substitutional nitrogen impurity (N_O) in amorphous InGaZnO4, O site originally coordinated by three In (2.06, 2.21, 2.24 Å) and one Zn (2.16 Å) by HISS (remark: a learned potential made the glass; not checked against measurements, and a related check on crystals missed; a single hole may be bound too weakly; one site in one model; includes a lasting rearrangement of the glass) -> (0/-1) charge transition level below the CBM 1.32 eV, (0/-1) charge transition level above the VBM 2.14 eV